First-principles data

| formula | space group | system | theory | lowest q = 0 optical phonon frequency ν_opt (minus sign if imaginary) [1/cm] |
|---|---|---|---|---|
| Bi3La3SeTe2Y3 | No. 8 | at 4 GPa | GGA-PBEsol | 46.42 |